Simulation summary

Mo₂Se₃Te in No. 156, P3m1 chemical order, 24% hetero-pairs by DFT (LDA) (remark: doubtful: it includes the strain energy of another functional's geometry) → total energy with respect to the P3m1 configuration with 6% unlike-atom pairs 0.005 meV atom⁻¹